Calculated properties

formula & space group & case & theory & remark & result \\
\hline
Cr1 Nb5 & Cmmm & ε$_{biax}$ = +2% in the (001) plane & SevenNet-l3i5 (machine-learned potential) & - & strain-induced change in total energy 6.781 meV per atom; ⟨σ$_∥$⟩ (tension positive) 3.083 GPa \\
F1 Nb1 O3 Tl2 & I4mm & uniaxially strained by -1.5% along [100], zero transverse strain & r2SCAN & - & strain-induced change in total energy 2.428 meV per atom; uniaxial stress (tension positive) -2.635 GPa \\
F5 Fe1 Rb2 & P4/mmm & +3% [001] uniaxial strain & PBEsol & - & strain-induced change in total energy 4.198 meV per atom; uniaxial stress (tension positive) 2.354 GPa \\
NbCoCu4 & F-43m & +3% biaxial strain in the (001) plane, other dimensions held & HSE06 & - & strain-induced change in total energy 26.18 meV per atom; ⟨σ$_∥$⟩ (tension positive) 10.46 GPa \\
Ag2ZnGa2S5 & Cm & -1.5% biaxial strain in the (001) plane, other dimensions held & r2SCAN & doubtful & strain-induced change in total energy 4.984 meV per atom \\
nevskite (BiSe) & - & shear strain of +3% between the [11$\bar{2}$0] and [0001] directions & LDA & - & strain-induced change in total energy 2.744 meV per atom; stress in shear 1.037 GPa \\
As2 Ba1 Cu4 & R$\bar{3}$m & ε$_{biax}$ = +1.6% in the (0001) plane & PET-OMat-S (machine-learned potential) & - & strain-induced change in total energy 4.728 meV per atom; ⟨σ$_∥$⟩ (tension positive) 2.573 GPa \\
Al1 In1 Te2 & Cm & +1.5% [100] uniaxial strain & r2SCAN & - & strain-induced change in total energy 0.954 meV per atom; uniaxial stress (tension positive) 0.623 GPa \\
Pb3 S1 Se4 Sn2 & R3m & -4.5% equibiaxial strain in (0001), other strain components zero & GAM & - & strain-induced change in total energy 55.35 meV per atom; ⟨σ$_∥$⟩ (tension positive) -4.969 GPa \\
Al1 Ru1 Ti1 & Amm2 & -1.5% [001] uniaxial strain & PET-OMAD-S (machine-learned potential) & - & strain-induced change in total energy 2.160 meV per atom; uniaxial stress (tension positive) -3.074 GPa \\
Ba6 Ca1 Mg4 Sr5 & C2/m & ε$_{biax}$ = +2% in the (010) plane & r2SCAN & doubtful & strain-induced change in total energy 2.679 meV per atom \\
La5 P4 Sb1 & C2/m & ε$_{biax}$ = +1% in the (001) plane & PET-OMat-S (machine-learned potential) & - & strain-induced change in total energy 2.229 meV per atom; ⟨σ$_∥$⟩ (tension positive) 1.217 GPa \\
K1 Pb2 Rb3 Zn2 & Pm & -2.25% equibiaxial strain in (001), other strain components zero & PET-OMAD-S (machine-learned potential) & - & strain-induced change in total energy 3.029 meV per atom; ⟨σ$_∥$⟩ (tension positive) -0.576 GPa \\
X2 phase Y$_2$SiO$_5$ & - & +1.5% equibiaxial strain in (010), other strain components zero & PET-MAD-S 1.6 (machine-learned potential) & - & strain-induced change in total energy 5.031 meV per atom; ⟨σ$_∥$⟩ (tension positive) 3.848 GPa \\
MoFe4Au & F-43m & -1% biaxial strain in the (001) plane & EAM (force field) & - & strain-induced change in total energy 2.435 meV per atom; ⟨σ$_∥$⟩ (tension positive) -2.987 GPa \\
Fe3Sn & P63/mmc & +1% biaxial strain in the (10-10) plane, other dimensions held & HSEsol & doubtful & strain-induced change in total energy 2.717 meV per atom; ⟨σ$_∥$⟩ (tension positive) 2.918 GPa \\
Co1 Ti1 & Pm$\bar{3}$m & -1.2% [111] uniaxial strain & MEAM (force field) & - & strain-induced change in total energy 1.750 meV per atom; uniaxial stress (tension positive) -3.784 GPa \\
Ba2IrCuO6 & I4/m & +1% biaxial strain in the (100) plane & MACE-MPA-0 (machine-learned potential) & - & strain-induced change in total energy 1.244 meV per atom; ⟨σ$_∥$⟩ (tension positive) 1.389 GPa \\
L12 Fe$_3$Ga & - & uniaxially strained by -2.25% along [111], zero transverse strain & PET-OMat-S (machine-learned potential) & - & strain-induced change in total energy 5.745 meV per atom; uniaxial stress (tension positive) -6.944 GPa \\
S1 Sn1 & P2$_1$/m & +3% equibiaxial strain in (010), other strain components zero & PBEsol & - & strain-induced change in total energy 8.564 meV per atom; ⟨σ$_∥$⟩ (tension positive) 1.998 GPa \\
Cu2 Rb2 S4 Ti1 & P4$_2$/mcm & ε$_{biax}$ = -0.5% in the (001) plane & PET-OMat-S (machine-learned potential) & - & strain-induced change in total energy 0.297 meV per atom; ⟨σ$_∥$⟩ (tension positive) -0.406 GPa \\
Fe1 Ga1 O4 & I4$_1$md & +1.6% equibiaxial strain in (001), other strain components zero & r2SCAN & doubtful & strain-induced change in total energy 6.592 meV per atom \\
Hf2Ge & I4/mcm & +1.6% biaxial strain in the (110) plane & SevenNet-l3i5 (machine-learned potential) & - & strain-induced change in total energy 7.275 meV per atom; ⟨σ$_∥$⟩ (tension positive) 3.612 GPa \\
scheelite-type YVO$_4$ & - & -4.5% [001] uniaxial strain & PBEsol & - & strain-induced change in total energy 13.54 meV per atom; uniaxial stress (tension positive) -8.308 GPa \\